Computed values

According to r2SCAN+rVV10, Ta_2 cluster adsorbed on Ti(0001) (lowest total energy among the structures sampled, no cluster-surface reaction) (remark: this method missed its lab check; the slab's magnetism may be an artefact) has an E_b/n relative to isolated adatoms (positive = attractive) of 0.38 eV and an adatom detachment energy (one atom, final state an isolated adatom) of 0.75 eV.

At the r2SCAN+rVV10 level, the clean ZrN(100) surface with an adsorbed Nb_2 cluster (lowest total energy among the structures sampled, no cluster-surface reaction) (remark: this method missed its lab check) shows an E_b/n relative to isolated adatoms (positive = attractive) of 0.95 eV, an adatom detachment energy (one atom, final state an isolated adatom) of 1.90 eV, an energy per atom relative to the bulk metal of 1.94 eV and a mean adsorption energy per atom relative to free atoms (positive = exothermic) of 4.82 eV.

At the HSE06+D3(BJ)//r2SCAN+rVV10 level, a 4-atom Bi cluster on 4H-SiC(0001), with one H on each top Si atom (lowest form found, unreacted with the surface) (remark: the same calculation in r2SCAN+rVV10 missed its lab check; rests on an intact structure that is metastable against reacting with the surface) shows an E_b/n relative to isolated adatoms (positive = attractive) of 1.97 eV.

According to GGA-PBEsol, Re_3 cluster adsorbed on Cu(111) (lowest total energy among the structures sampled, no cluster-surface reaction) (remark: the same calculation in r2SCAN+rVV10 missed its lab check) has an E_b/n relative to isolated adatoms (positive = attractive) of 2.35 eV, an adatom detachment energy (one atom, final state an isolated adatom) of 3.56 eV, an energy per atom relative to the bulk metal of 3.11 eV and a mean adsorption energy per atom relative to free atoms (positive = exothermic) of 5.68 eV.

According to RPBE, a 3-atom Sn cluster on θ-TaN(0001), with a full layer of NH in the places of the next N (lowest form found, unreacted with the surface) (remark: the same calculation in r2SCAN+rVV10 missed its lab check; an idealized termination) has an E_b/n relative to isolated adatoms (positive = attractive) of -0.31 eV, an adatom detachment energy (one atom, final state an isolated adatom) of -0.08 eV and a mean adsorption energy per atom relative to free atoms (positive = exothermic) of 1.51 eV.

According to rev-vdW-DF2, Mg_6/h-BN monolayer (lowest total energy among the structures sampled, no cluster-surface reaction) (remark: the same calculation in r2SCAN+rVV10 missed its lab check; a larger cell may hold a lower, longer shape) has an E_b/n relative to isolated adatoms (positive = attractive) of 0.24 eV, an adatom detachment energy (one atom, final state an isolated adatom) of 0.31 eV, an energy per atom relative to the bulk metal of 0.99 eV, a mean adsorption energy per atom relative to free atoms (positive = exothermic) of 0.39 eV, a dissociation energy into adsorbed 4-atom and 2-atom clusters of 0.49 eV and a dissociation energy into adsorbed 3-atom and 3-atom clusters of 0.78 eV.

According to r2SCAN+rVV10, the clean GaAs(110) surface with an adsorbed Cu_4 cluster (lowest total energy among the structures sampled, no cluster-surface reaction) (remark: this method missed its lab check; an atom lies within the surface; the intact adatom is only metastable; rests on an intact structure that is metastable against reacting with the surface) has an E_b/n relative to isolated adatoms (positive = attractive) of 0.68 eV.

At the GGA-PBEsol level, a 4-atom Re cluster on monolayer MoTe2 (lowest form found, unreacted with the surface) (remark: the same calculation in r2SCAN+rVV10 missed its lab check; an atom lies within the surface; includes the cost of raising sunken adatoms to the surface; rests on an intact structure that is metastable against reacting with the surface) shows an E_b/n relative to isolated adatoms (positive = attractive) of -0.26 eV and an adatom detachment energy (one atom, final state an isolated adatom) of 1.43 eV.

At the r2SCAN+rVV10 level, the clean GaN(101̄0) surface with an adsorbed Ta_5 cluster (lowest total energy among the structures sampled, no cluster-surface reaction) (remark: this method missed its lab check; the intact adatom is only metastable; a larger cell may hold a lower, longer shape; rests on an intact structure that is metastable against reacting with the surface) shows an E_b/n relative to isolated adatoms (positive = attractive) of 0.39 eV and an adatom detachment energy (one atom, final state an isolated adatom) of 0.46 eV.

According to r2SCAN+rVV10, a 3-atom Re cluster on the β-Si₃N₄(101̄0) surface terminated by 4.5 NH₂ and 4.5 NH per nm² (lowest total energy among the structures sampled, no cluster-surface reaction) (remark: this method missed its lab check; may include a change of the surface itself; rests on an intact structure that is metastable against reacting with the surface; the flat form isn't level) has an E_b/n relative to isolated adatoms (positive = attractive) of 2.72 eV, an adatom detachment energy (one atom, final state an isolated adatom) of 4.14 eV, an energy per atom relative to the bulk metal of 4.48 eV and a mean adsorption energy per atom relative to free atoms (positive = exothermic) of 3.48 eV.

According to HSE06+D3(BJ)//r2SCAN+rVV10, Fe_2 cluster on monolayer WS₂ (lowest total energy among the structures sampled, no cluster-surface reaction) (remark: the same calculation in r2SCAN+rVV10 missed its lab check; rests on an intact structure that is metastable against reacting with the surface) has an E_b/n relative to isolated adatoms (positive = attractive) of 0.38 eV, an adatom detachment energy (one atom, final state an isolated adatom) of 0.76 eV and a mean adsorption energy per atom relative to free atoms (positive = exothermic) of 1.16 eV.

At the GGA-PBEsol level, a 6-atom Rh cluster on hydroxylated monoclinic HfO2(-111), with 2.3 terminal OH and 2.3 bridging OH per nm² (lowest form found, unreacted with the surface) (remark: the same calculation in r2SCAN+rVV10 missed its lab check; may include a change of the surface itself; a cluster reacted with the surface in this method) shows an E_b/n relative to isolated adatoms (positive = attractive) of 1.06 eV.

At the RPBE level, a 6-atom Al cluster on TiN(111) terminated by a complete F layer at the positions of the next N layer (lowest total energy among the structures sampled, no cluster-surface reaction) (remark: the same calculation in r2SCAN+rVV10 missed its lab check; the intact adatom is only metastable; rests on an intact structure that is metastable against reacting with the surface; a cluster changed between flat and heaped in this method; an idealized termination) shows an E_b/n relative to isolated adatoms (positive = attractive) of 0.87 eV.

According to HSE06+D3(BJ)//r2SCAN+rVV10, Re ad-cluster of 2 atoms on a freestanding MoS₂ sheet one layer thick, lacking one in 16 of its top S atoms (lowest total energy among the structures sampled, no cluster-surface reaction) (remark: the same calculation in r2SCAN+rVV10 missed its lab check; each separated part has a vacancy of its own; rests on an intact structure that is metastable against reacting with the surface; the flat form isn't level) has an E_b/n relative to isolated adatoms (positive = attractive) of -0.63 eV and an adatom detachment energy (one atom, final state an isolated adatom) of -1.26 eV.

According to r2SCAN+rVV10, a 2-atom W cluster on Ru(0001), with a full layer of H in fcc hollows (lowest form found, including any reaction with the surface) (remark: this method missed its lab check; it reacts with the surface, and a lower structure may well be missing) has an E_b/n relative to isolated adatoms (positive = attractive) of 0.71 eV.

At the r2SCAN+rVV10 level, Nb_3 cluster adsorbed on Rh(111) (lowest total energy among the structures sampled, no cluster-surface reaction) (remark: this method missed its lab check; the slab's magnetism may be an artefact) shows an E_b/n relative to isolated adatoms (positive = attractive) of -0.25 eV, an adatom detachment energy (one atom, final state an isolated adatom) of -0.35 eV, an energy per atom relative to the bulk metal of 0.19 eV and a mean adsorption energy per atom relative to free atoms (positive = exothermic) of 6.57 eV.